PBEsol + Landauer transport gives the hcp Ru(0001) / Os2Al3-type Os2Al3(110) junction (from bottom to top, interface supercell of 15:3 surface cells, strain no more than 1.3%, close-packed rows 26° off those of the crystal before) (remark: the same calculation in r2SCAN missed its lab check on sharp joins of pure metals; an idealized interface) a RA product of 1.83 fΩ m², an average probability that an electron coming from the lower Ru is reflected of 80.3 %, a R̄ (incident from the upper Os<sub>2</sub>Al<sub>3</sub>) of 41.6 % and a specific Landauer conductance (per unit area) of 0.3336 ×10¹⁵ S/m².
r2SCAN + Landauer transport predicts that the C11b MoSi2(110) / about 5 Å of melt-quenched TaN / C11b MoSi2(110) junction (average of 3 small cells, bottom to top, close-packed directions parallel) (remark: this method missed its lab check on sharp joins of pure metals; a learned potential made the glass; sensitive to the cell, as the crystal has few channels) has a RA product of 18.4 fΩ m².
r2SCAN + Landauer transport gives the asymmetric 51.7° grain boundary (6 -8 5)/(2 0 -1) (Σ25) in fcc Cu (remark: this method missed its lab check) a RA product of 0.189 fΩ m², a mean reflection coefficient for electrons arriving from the (6 -8 5) grain of 16.3 %, a mean reflection coefficient for electrons arriving from the (2 0 -1) grain of 19.1 % and a specific Landauer conductance (per unit area) of 0.9364 ×10¹⁵ S/m².
r2SCAN + Landauer transport predicts that the Ir-rich antiphase domain boundary on (1 0 0), displacement 1/2[1 -1 1], in CsCl-type IrAl (remark: this method missed its lab check on pure metals' clean boundaries) has a RA product of 13.5 fΩ m², an electron reflection coefficient R (mean) of 81.5 % and a specific Landauer conductance (per unit area) of 0.06032 ×10¹⁵ S/m².
PBEsol + Landauer transport predicts that the Ir-Ir contact between fcc (111) faces with interfacial Cl at 12.1 at/nm² (order bottom → top, close-packed rows parallel, leads in twin relation) (remark: the same calculation in r2SCAN missed its lab check on sharp joins of pure metals; an idealized interface; tunneling, so only an order of magnitude) has a RA product of 73.5 fΩ m², an electron reflection coefficient R (mean) of 99.3 % and a specific Landauer conductance (per unit area) of 0.01352 ×10¹⁵ S/m².
LAK + Landauer transport predicts that the Σ17 (530)[001] symmetric tilt grain boundary in CsCl-type NiAl (remark: the same calculation in r2SCAN missed its lab check on pure metals' clean boundaries) has a RA product of 0.859 fΩ m², an electron reflection coefficient R (mean) of 46.7 % and a specific Landauer conductance (per unit area) of 0.5436 ×10¹⁵ S/m².
PBEsol + SOC + Landauer transport predicts that the MnP-type NiSi(010) / CsCl-type IrAl(110) junction (listed from the bottom up, matched at 4:9 surface cells, strained by up to 1.9%, each crystal's close-packed rows turned from the last one's by 9°) (remark: the same calculation in r2SCAN missed its lab check on sharp joins of pure metals; an idealized interface) has a RA product of 4.37 fΩ m², a ⟨R⟩ for electrons incident from the bottom NiSi of 74.6 %, a R̄ (incident from the upper IrAl) of 50.1 % and a specific Landauer conductance (per unit area) of 0.1427 ×10¹⁵ S/m².
LAK + Landauer transport predicts that the L12 Al3Sc(111) / 4 atomic planes of rock-salt TiN(001) / L12 Al3Sc(111) junction (bottom to top, 3:10:3 surface-cell matching, strain up to 2.3%, close-packed rows parallel, leads aligned) (remark: the same calculation in r2SCAN missed its lab check on sharp joins of pure metals; an idealized interface) has a RA product of 4.76 fΩ m², an electron reflection coefficient R (mean) of 72.1 % and a specific Landauer conductance (per unit area) of 0.1513 ×10¹⁵ S/m².
LAK + Landauer transport gives the rock-salt ZrN(001) / hcp Ru(0001) junction (from bottom to top, interface supercell of 3:5 surface cells, strain no more than 1.1%, close-packed rows 14° off those of the crystal before) (remark: the same calculation in r2SCAN missed its lab check on sharp joins of pure metals; an idealized interface) a RA product of 2.33 fΩ m², a ⟨R⟩ for electrons incident from the bottom ZrN of 69.5 %, a R̄ (incident from top Ru) of 80.9 % and a specific Landauer conductance (per unit area) of 0.3232 ×10¹⁵ S/m².
PBEsol + SOC + Landauer transport predicts that the W-terminated WC-type WC(0001) / fcc Rh(111) junction (from bottom to top, interface supercell of 13:16 surface cells, strain no more than 1.2%, close-packed rows 14° off those of the crystal before) (remark: the same calculation in r2SCAN missed its lab check on sharp joins of pure metals; an idealized interface; a lower structure may exist) has a RA product of 5.05 fΩ m², a ⟨R⟩ for electrons incident from the bottom WC of 39.1 %, a R̄ (incident from top Rh) of 94.0 % and a specific Landauer conductance (per unit area) of 0.1317 ×10¹⁵ S/m².
r2SCAN + Landauer transport predicts that the bcc Mo(001) / Ni-terminated CsCl-type NiAl(001) junction (from bottom to top, interface supercell of 4:5 surface cells, strain no more than 0.8%, close-packed rows 27° off those of the crystal before) (remark: this method missed its lab check on sharp joins of pure metals; an idealized interface; it has moments that may be an artifact) has a RA product of 2.24 fΩ m², an average probability that an electron coming from the lower Mo is reflected of 74.1 %, a R̄ (incident from the upper NiAl) of 68.1 % and a specific Landauer conductance (per unit area) of 0.3178 ×10¹⁵ S/m².
r2SCAN + Landauer transport gives the (10-12) twin boundary in WC-type WC (remark: this method missed its lab check on pure metals' clean boundaries) a RA product of 4.21 fΩ m², an electron reflection coefficient R (mean) of 52.0 % and a specific Landauer conductance (per unit area) of 0.1233 ×10¹⁵ S/m².
PBEsol + Landauer transport gives the asymmetric 56° (-1 1 -10)/(1 0 1) GB in C11b-WSi<sub>2</sub> (remark: the same calculation in r2SCAN missed its lab check on pure metals' clean boundaries; a lower structure may exist; sensitive to the cell, as the crystal has few channels) a RA product of 12.7 fΩ m², a mean reflection coefficient for electrons arriving from the (-1 1 -10) grain of 67.8 %, a mean reflection coefficient for electrons arriving from the (1 0 1) grain of 66.2 % and a specific Landauer conductance (per unit area) of 0.05270 ×10¹⁵ S/m².
PBEsol + SOC + Landauer transport predicts that the asymmetric 61.9° grain boundary (1 -5 5)/(-7 -1 1) (Σ17) in fluorite AuAl2 (remark: the same calculation in r2SCAN missed its lab check on pure metals' clean boundaries) has a RA product of 1.64 fΩ m², a mean reflection coefficient for electrons arriving from the (1 -5 5) grain of 52.3 %, a mean reflection coefficient for electrons arriving from the (-7 -1 1) grain of 51.7 % and a specific Landauer conductance (per unit area) of 0.3166 ×10¹⁵ S/m².
r2SCAN + Landauer transport gives the Σ25 (430)[001] symmetric tilt grain boundary in bcc Mo (remark: this method missed its lab check) a RA product of 0.568 fΩ m², an electron reflection coefficient R (mean) of 40.1 % and a specific Landauer conductance (per unit area) of 0.7061 ×10¹⁵ S/m².
PBEsol + Landauer transport predicts that the Σ43 (335)[1-10] symmetric tilt grain boundary in fluorite CoSi2 (remark: the same calculation in r2SCAN missed its lab check on pure metals' clean boundaries) has a RA product of 2.89 fΩ m², an electron reflection coefficient R (mean) of 70.4 % and a specific Landauer conductance (per unit area) of 0.2433 ×10¹⁵ S/m².
LAK + Landauer transport predicts that the Σ3 (11 11 -4)/(1 1 16)[1-10] asymmetric tilt grain boundary in bcc W (remark: the same calculation in r2SCAN missed its lab check) has a RA product of 2.04 fΩ m², a mean reflection coefficient for electrons arriving from the (11 11 -4) grain of 58.7 %, a mean reflection coefficient for electrons arriving from the (1 1 16) grain of 61.9 % and a specific Landauer conductance (per unit area) of 0.2962 ×10¹⁵ S/m².
LAK + Landauer transport gives the Σ5 (430)/(100)[001] asymmetric tilt grain boundary in fluorite NiSi2 (remark: the same calculation in r2SCAN missed its lab check on pure metals' clean boundaries) a RA product of 3.73 fΩ m², a mean reflection coefficient for electrons arriving from the (430) grain of 66.3 %, a mean reflection coefficient for electrons arriving from the (100) grain of 64.5 % and a specific Landauer conductance (per unit area) of 0.1753 ×10¹⁵ S/m².
LDA + Landauer transport gives the Σ17 (410)[001] symmetric tilt grain boundary in CsCl-type RuAl (remark: the same calculation in r2SCAN missed its lab check on pure metals' clean boundaries; a lower structure may exist; its magnetic state is unsure) a RA product of 1.00 fΩ m², an electron reflection coefficient R (mean) of 56.6 % and a specific Landauer conductance (per unit area) of 0.5640 ×10¹⁵ S/m².
r2SCAN + Landauer transport predicts that the Σ13 (320)[001] symmetric tilt grain boundary in rock-salt TiC (remark: this method missed its lab check on pure metals' clean boundaries) has a RA product of 6.96 fΩ m², an electron reflection coefficient R (mean) of 69.0 % and a specific Landauer conductance (per unit area) of 0.09909 ×10¹⁵ S/m².
LAK + Landauer transport gives the hcp-Ti(0001)/hcp-Ru(0001) interface (3 small configurations sampled and the lowest in energy kept, lower crystal first, 2D unit cells matched 13:16, largest strain 1.1%, 14° between the crystals' close-packed rows, about 50% of each interface plane's atoms randomly swapped with the other's) (remark: the same calculation in r2SCAN missed its lab check on sharp joins of pure metals; the mixing is imposed, and needn't be stable; may not be converged) a RA product of 2.38 fΩ m², an average probability that an electron coming from the lower Ti is reflected of 54.7 %, a R̄ (incident from top Ru) of 83.0 % and a specific Landauer conductance (per unit area) of 0.2895 ×10¹⁵ S/m².
LAK + Landauer transport gives the Σ75 (7-51)[11-2] symmetric tilt grain boundary in fcc Rh (remark: the same calculation in r2SCAN missed its lab check) a RA product of 0.281 fΩ m², an electron reflection coefficient R (mean) of 39.8 % and a specific Landauer conductance (per unit area) of 1.415 ×10¹⁵ S/m².
LDA + Landauer transport predicts that the (11-23)[1-100] symmetric tilt grain boundary of hcp Ti (remark: the same calculation in r2SCAN missed its lab check; may depend on the cell's size; its magnetic state is unsure) has a RA product of 4.15 fΩ m², an electron reflection coefficient R (mean) of 73.5 % and a specific Landauer conductance (per unit area) of 0.1773 ×10¹⁵ S/m².
LAK + Landauer transport gives the (11-21)[1-100] symmetric tilt grain boundary of hcp Re (remark: the same calculation in r2SCAN missed its lab check) a RA product of 1.05 fΩ m², an electron reflection coefficient R (mean) of 52.8 % and a specific Landauer conductance (per unit area) of 0.5034 ×10¹⁵ S/m².